Within r²SCAN shifted to the HSE06 gap, α-N₂SZr₂ is found to have a refractive index at long wavelengths of 2.82, an electronic permittivity of 7.94, a refractive index at 589 nm of 2.99, a birefringence at long wavelengths of 0.026, a birefringence at 589 nm of 0.045 and an onset of direct absorption at 1 per μm of 2.88 eV. Within r²SCAN+rVV10 shifted to the HSE06 gap, monoclinic Br₅FTl₆ (C2/m) is found to have a refractive index at long wavelengths of 2.27, an electronic permittivity of 5.16, a refractive index at 589 nm of 2.43, a birefringence at long wavelengths of 0.034, a birefringence at 589 nm of 0.052 and an onset of direct absorption at 1 per μm of 2.79 eV. trigonal KInCl₃ (potassium indium chloride) (P-3) was studied in r²SCAN+rVV10 shifted to the HSE06 gap, where its refractive index at long wavelengths equals 1.78, its electronic permittivity equals 3.18, its refractive index at 589 nm equals 1.83, its birefringence at long wavelengths equals 0.076, its birefringence at 589 nm equals 0.108 and its Abbe number equals 22. orthorhombic CsScF₄ (cesium scandium fluoride) (Cmcm) was studied in r²SCAN shifted to the HSE06 gap, where its refractive index at long wavelengths equals 1.46, its electronic permittivity equals 2.13, its refractive index at 589 nm equals 1.47, its birefringence at long wavelengths equals 0.029, its birefringence at 589 nm equals 0.030 and its Abbe number equals 82.